Mo4S3Se4Te (Pm)
functional: rev-vdW-DF2
a: 5.669 Å
b: 3.280 Å
cell length c: 12.91 Å
calculated density: 6.388 g/cc
mean nearest-neighbour (NN) spacing: 2.481 Å
β (conventional cell): 90.67 °

ZnAc2Ge (Fm-3m)
functional: DFT-PBEsol
computed E_g: 0.00 eV

TaAuLiCl6 (R3), under 1.5 GPa pressure
functional: rev-vdW-DF2
a: 6.322 Å
cell length c: 16.89 Å
calculated density: 5.091 g/cc
mean nearest-neighbour (NN) spacing: 2.417 Å
d_min(Cl–first shell): 2.375 Å
largest Cl–ligand distance in the first coordination shell: 2.590 Å

InBAs2 (P3m1)
functional: DFT-PBEsol
D(E) averaged from about 0.2 eV below to about 0.2 eV above E_F: 0.181 states/eV per atom
mean carrier speed at the Fermi energy: 4.253 10⁵ m/s